Calculated properties

When hydrogen interstitial in low-density a-InGaZnO<sub>4</sub> with a density of 5.24 g cm⁻³ (charge: -1, H–Zn bonds: 1.62 Å and 1.71 Å, nearest O to H: 2.67 Å) is calculated with r2SCAN meta-GGA (remark: a learned potential made the glass; this method's wavenumbers just missed their lab check), the highest harmonic wavenumber of H is 1543 cm-1 and the Bader charge of H is -0.39 e.
We ran DFT (PBEsol) on the band of the bend of OH bonded to Si (mixed with the motion of the slab's own bonds; the higher in wavenumber of 2 such; one mode per cell) at the reacting site before the step O-H* + Si(nPr)Cl3 → O-Si(nPr)Cl2* + HCl on α-cristobalite SiO<sub>2</sub>(101) with a single-silanol density of 4.9 nm⁻² (computational cell 1.6 nm² in area) (remark: not checked against measurements) and found that its infrared intensity (per cell, field normal to the surface) is 13 km/mol.
We ran rev-vdW-DF2 on cyclo[C(C)CCHC(CC)CHCH] adsorbed on Ru(0001) precovered with 9.8 O per nm² (slab area 1.02 × 10⁻¹⁴ cm² per cell) (remark: this method missed its lab check on clean surfaces; the layer rearranges into a higher form than its reference, and a lower one may exist) and found that its formation energy (against CH4(g) and H2(g)) is 13.53 eV and its change in adsorption energy from the clean surface (positive if weaker) is 3.57 eV.
We ran r2SCAN on r2SCAN+rVV10 geometries on a surface Si atom (bonded to 3 Si, and to C of the adsorbate; 0.3 Å below the adsorbate-free surface's top heavy atom; one of 2 alike) beside intact adsorbed aniline on bare Si(100), with buckled dimers (p(2×2)) (coverage 0.85 per nm²) and found that its Bader charge of Si (ground state) is 0.53 e and its Bader charge of Si (with the core hole, counting its charge) is -0.82 e.
We ran HISS on a Tc-for-Hf substitution in monoclinic HfO<sub>2</sub> [P2<sub>1</sub>/c] (total magnetization (μB): 1 for q = -4, 0 for q = -5) (remark: one charge is never the lowest (negative U)) and found that its mass-weighted displacement ΔQ between the charge states (-4/-5) is 2.31 amu^½ Å and its largest displacement of an atom between the charge states (-4/-5) is 0.13 Å.
When the reaction Ti(CH3CH(CH3)O)2* + H* → Ti(CH3CH(CH3)O)* + CH3CH(CH3)OH* on N/Ti-terminated TiN(100) is calculated with r2SCAN+rVV10//rev-vdW-DF2 (remark: the same calculation in rev-vdW-DF2 missed its lab check), the activation barrier from the separately adsorbed reactants is 2.54 eV.
When the substitutional-interstitial Mo-H pair (Mo on the Al site) in Al [Fm-3m] (supercell size: 108 sites) is calculated with RPBE on rescaled r2SCAN geometries (remark: not checked against measurements; takes r2SCAN's k-mesh correction, which is too large for this functional), the binding energy (of the most stable configuration found, positive if they attract) is 0.172 eV.
When a Ga atom (bonded to 5 O; to 6 O without the defect; 2.24 Å from the defect) at an O vacancy holding two H (charge 0; as two H on metals; the missing O was bonded to 4 Ga; nearest metals Ga at 1.8 Å, Ga at 2.1 Å, Ga at 2.2 Å, Ga at 2.3 Å and Ga at 3.2 Å) in Ga<sub>2</sub>O<sub>3</sub> in the amorphous phase is calculated with r2SCAN meta-GGA (remark: such values missed their lab check; a learned potential made the glass), the quadrupole coupling C_Q of ⁷¹Ga is -19.6 MHz and the field-gradient asymmetry η is 0.20.
When Y on Al's site in α-Al2O3 [R-3c] (charge +1, spin 1/2, about C1 symmetry) is calculated with PBEsol on HSE06 geometries, the net spin on all the Al atoms is -0.01 electrons, the net spin on all the O atoms is 1.00 electrons and the net spin on all the Y atoms is 0.01 electrons.